Calculated properties

rev-vdW-DF2//r2SCAN+rVV10 gives initially bare monoclinic HfO2(-111), after replacing 1.5 O per nm² by S (1.31 nm² cell) a shift of the vacuum level from the unmodified surface (against the potential deep in the slab) of 0.43 eV.
HSE06 + transition-state theory with r2SCAN prefactors predicts that V_O defect in amorphous Ga-Zn oxide, Ga/Zn = 5/1 (174-atom sample no. 3) (remark: a learned potential made the glass; not checked against measurements; corrected for the glass's own relaxation) has a log10 of the defect's diffusivity in cm²/s (charge +2, at 100 °C) of -22.1, a log10 of the defect's diffusivity in cm²/s (charge +2, at 200 °C) of -17.7, a log10 of the defect's diffusivity in cm²/s (charge +2, at 300 °C) of -14.8 and a log10 of the defect's diffusivity in cm²/s (charge +2, at 400 °C) of -12.8.
DFT-r2SCAN gives the bound H–vacancy pair, with the vacancy on the Si site, in ruthenium monosilicide (#221) (H next to 2 Ru and 2 Si) a vibrational energy ħω of H in the fixed host (lowest of three modes) of 51 meV, a vibrational energy ħω of H in the fixed host (middle of three modes) of 144 meV and a vibrational energy ħω of H in the fixed host (highest of three modes) of 152 meV.
DFT (LDA) predicts that parallel-stacked bilayer MoS₂ in AbA BcB registry (at -1% biaxial strain, sites lettered from the bottom, anions in capitals) (remark: not checked against measurements) has an interlayer spacing between the facing atomic planes of 2.910 Å, an electrostatic potential step (vacuum above minus below) of -79.5 mV, an interlayer shear mode of rigid layers of 25.6 cm-1, an interlayer breathing mode of rigid layers of 37.2 cm-1, a splitting of the top two valence bands at K of 87 meV and a mean electrostatic potential at the upper layer's atoms minus the lower's of -76.3 mV.
PBEsol ΔSCF on r2SCAN+rVV10 geometries gives an O atom (in Cl2MoO; bonded to Mo) of the adsorbed product of the step O-H* + O-MoOCl3* → (O)2MoOCl2* + HCl (earlier: MoOCl4 binds at O-H and loses Cl as HCl) on amorphous SiO2 with 4.1 OH per nm² (coverage 0.69 per nm²) (remark: its lab check passed, but had no case like this; one small patch, and a learned potential made the glass; the surface is metastable, as it has a lower form; the product may have lower forms) a core-level O 1s binding energy (from the vacuum level of the adsorbate-free surface, calibrated to one measured line) of 538.09 eV and a core-level O 1s binding-energy shift (relative to the substrate's own line) of -0.07 eV.
DFT-PBEsol predicts that (0001) cleavage through a layer of substitutional Re on Co sites in cobalt (#194) (4.78 Re per nm² or 1 per 4 primitive cells of the plane, neutral cell, cut between atomic planes 1.98 Å apart) (remark: not checked against measurements) has a relaxed work of separation (both faces together) of 5.32 J/m².
DFT-r2SCAN gives B(Si)-P(Si) in beta-silicon nitride (in its lowest form at each charge) (remark: not checked against measurements) a lowest principal value of the elastic dipole (positive if it expands the crystal) (charge 0) of -16.8 eV, a middle principal value of the elastic dipole (positive if it expands the crystal) (charge 0) of -15.8 eV and a highest principal value of the elastic dipole (positive if it expands the crystal) (charge 0) of -15.0 eV.
ωB97X-D3(BJ) predicts that gaseous PMe2(NEt2)⁺ (doublet, cation of: (diethylamino)dimethylphosphine) has a zero-point energy of 5.926 eV.
ωB97M-V/SMD//B3LYP-D4 predicts that the second transition state in the aqueous cleavage of the Si-N bond of SiH2(NH2)-NHSiH3 (a cluster model of hydrogen-rich nitride or polysilazane) by H3PO4 (3 further explicit waters, etchant at 1 mol/L, associative path; at this point: 2 H transfers) has a Si-N Wiberg bond order (bond to the leaving group) of 0.67, an intrinsic atomic orbital charge on the central Si of 1.24 e and an intrinsic atomic orbital charge on the leaving N of -1.07 e.
PBE0-D4//rev-vdW-DF2 gives In(CH3COCHCOCH3)3 in solid form (molecular crystal, space group P21/c, 4 formula units per primitive cell, hypothetical packing copied from the Cr analogue) (remark: the same calculation in rev-vdW-DF2 missed its lab check on differences between like compounds) a static sublimation energy (no vibrations) of 128.2 kJ/mol, a sublimation enthalpy at 298 K of 123.9 kJ/mol and a D4 dispersion part of the static sublimation energy of 136.6 kJ/mol.
PBE0-D3(BJ)//ωB97X-D3(BJ) predicts that the gas-phase dissociative ionization e⁻ + IrCl(CO) → Ir(CO) + Cl⁺ + 2 e⁻ (remark: not checked against measurements) has a thermochemical threshold energy at 0 K of 16.48 eV.
r2SCAN ΔSCF on r2SCAN+rVV10 geometries predicts that a C atom (in C4F3; bonded to 2 C, and to 3 W of the surface) of reacted hexafluorobutadiene (split into 3 × F (on W) and C4F3 (on W)) on bare W(110) (coverage 0.88 per nm²) (remark: its lab check passed, but had no case like this; other products may be lower) has a core-level C 1s binding energy (from the Fermi level, calibrated to one measured line) of 284.12 eV.
r2SCAN+rVV10 predicts that selenium-substituted Zn₀.₆₇Mg₀.₃₃O in the wurtzite structure at an anion-site concentration of 2.08% (stress-free, one quasi-random Zn32Mg16O47Se cell) (remark: this method missed its lab check) has an optical permittivity perpendicular to c of 3.75 and an optical permittivity along c of 3.82.
CCSD(T)//ωB97X-D3(BJ) predicts that the dissociative (e,2e) ionization of gas-phase AlCl₃(CO) to CO⁺ and neutral AlCl₃ (remark: not checked against measurements) has a thermochemical threshold energy at 0 K of 14.47 eV.
RPBE//r2SCAN+rVV10 gives the reaction Sr(C2H5)* + F* → Sr vacancy + SrF(C2H5)(g) at a top Sr atom (originally bonded to 7 F) on (111)-oriented SrF₂ surface (1.29 nm² cell) (remark: not checked against measurements) a desorption energy of the etch product of 4.37 eV.
ωB97X-D3(BJ) predicts that gaseous CH3CCl3 (name: 1,1,1-trichloroethane) has a zero-point energy of 1.310 eV, a lowest harmonic wavenumber of 246 cm-1 and a highest harmonic wavenumber of 3181 cm-1.